Simulation summary

According to r2SCAN+rVV10, tetragonal (P42/nmc) ZrO2 with Y on 6.25% of the cation sites, Ga on 6.25% of the cation sites and compensating vacancies on 3.12% of the O sites (stress-free, one quasi-random Zr28Y2Ga2O62 cell) has a mass per unit volume of 5.995 g/cm^3 and an effective polar-mode frequency of 262 cm⁻¹.
According to DFT (PBEsol), randomly distributed Al vacancies in NiAl in No. 221 (12% of Al sites, equivalent to 6.1 per 100 total lattice sites) has a mass per unit volume of 6.03 g/cm^3 and a volume dilatation referred to a perfect lattice of as many sites (uncertain by no less than 0.5 percentage points) of -2.9 %.
According to r2SCAN+rVV10, tetragonal HfO2 (P42/nmc) with cation sites 12.5% occupied by V and 3.12% vacant as charge compensation (cell and ions relaxed to zero stress, single Hf27V4O64 SQS cell) (remark: the tetragonal cell is distorted, and is tetragonal only on average) has a mass per unit volume of 9.482 g/cm^3 and an effective polar-mode frequency of 269 cm⁻¹.
According to r2SCAN meta-GGA, amorphous Ru70Ta30 (remark: not checked against measurements; a learned potential made the glass) has a density of 13.65 g/cm³ and a rough bulk modulus of 280 GPa.
At the r2SCAN+rVV10 level, HfO2 in the tetragonal P42/nmc structure with Ca replacing 6.25% of the cations, charge-balanced by vacancies on 3.12% of the O sites (film constrained in plane to the (001) net of the polar phase, biaxially strained by 0%, own lowest-energy orientation, alloy modeled by one Hf30Ca2O62 SQS) (remark: the tetragonal cell is distorted, and is tetragonal only on average) shows a mass per unit volume of 9.983 g/cm^3 and an effective polar-mode frequency of 266 cm⁻¹.
According to r2SCAN+rVV10, polar orthorhombic (Pca21) Hf0.5Zr0.5O2 with Lu on 3.12% of the cation sites and Ta on 3.12% of the cation sites (stress-free, one quasi-random Hf15Zr15LuTaO64 cell) has a mass per unit volume of 8.400 g/cm^3 and an effective polar-mode frequency of 308 cm⁻¹.
At the r2SCAN+rVV10 level, Pca2₁ Hf0.5Zr0.5O2 with 3.12% Mg on cation sites, compensated by vacancies on 1.56% of O sites ((111) film, in-plane biaxial strain -1%, a single quasi-random Zr16Hf15MgO63 configuration) shows a mass per unit volume of 8.088 g/cm^3 and an effective polar-mode frequency of 313 cm⁻¹.
According to r2SCAN+rVV10, Ti-doped tetragonal HfO2 (P42/nmc) with 6.25% of the cation sites substituted (cell and ions relaxed to zero stress, single Hf30Ti2O64 SQS cell) (remark: the tetragonal cell is distorted, and is tetragonal only on average) has a mass per unit volume of 10.181 g/cm^3.
At the r2SCAN+rVV10 level, monoclinic (P21/c) ZrO2 with Lu on 12.5% of the cation sites and compensating vacancies on 3.12% of the O sites (stress-free, one quasi-random Zr28Lu4O62 cell) shows a mass per unit volume of 6.222 g/cm^3 and an effective polar-mode frequency of 344 cm⁻¹.
According to r2SCAN+rVV10, wurtzite-structure GaN with 41.7% of its cation sites occupied by Sc ((0001) film, in-plane biaxial strain +3%, a single quasi-random Ga28Sc20N48 configuration) has a mass per unit volume of 4.822 g/cm^3, an effective polar phonon frequency perpendicular to c of 509 cm⁻¹ and an effective polar phonon frequency along c of 387 cm⁻¹.
At the r2SCAN+rVV10 level, Ga/Ta co-substituted ZrO2 (monoclinic, P21/c) with cation fractions of 3.12% and 3.12%, respectively (cell and ions relaxed to zero stress, single Zr30GaTaO64 SQS cell) shows a mass per unit volume of 5.976 g/cm^3 and an effective polar-mode frequency of 346 cm⁻¹.
According to r2SCAN+rVV10, 6.25 cat.% La + 6.25 cat.% Gd co-doped tetragonal HfO2 (P42/nmc) with compensating O vacancies on 3.12% of O sites (cell and ions relaxed to zero stress, single Hf28La2Gd2O62 SQS cell) (remark: the tetragonal cell is distorted, and is tetragonal only on average) has a mass per unit volume of 10.076 g/cm^3 and an effective polar-mode frequency of 227 cm⁻¹.
According to DFT (PBEsol), H randomly substituted for C in TaC in No. 225 (6% of C sites, equivalent to 2.9 per 100 total lattice sites) has a mass per unit volume of 14.6 g/cm^3 and a volume dilatation referred to a perfect lattice of as many sites (uncertain by no less than 0.5 percentage points) of -0.4 %.
At the rev-vdW-DF2 level, solid Zn4(C4H10NO)3(OMe)(Me)4 (C4H10NO has SMILES CCN([O-])CC) (molecular crystal, space group R3, 1 formula unit per primitive cell) shows a volumetric mass density of 1.576 g/cm^3, a lattice constant a of 11.337 Å, a lattice constant c of 17.528 Å and a lowest zone-centre optical phonon wavenumber of 32 cm⁻¹.
At the r2SCAN+rVV10 level, monoclinic (P21/c) ZrO2 with La on 6.25% of the cation sites and Nb on 6.25% of the cation sites (clamped to the polar phase's (001) plane at +2% biaxial strain, in its own lowest orientation, one quasi-random Zr28La2Nb2O64 cell) shows a mass per unit volume of 5.842 g/cm^3 and an effective polar-mode frequency of 324 cm⁻¹.
At the r2SCAN+rVV10 level, wurtzite ZnO with Mg on 33.3% of the cation sites ((0001) film at +2% biaxial strain, one quasi-random Zn32Mg16O48 cell) shows a mass per unit volume of 4.728 g/cm^3, an effective polar phonon frequency perpendicular to c of 429 cm⁻¹ and an effective polar phonon frequency along c of 377 cm⁻¹.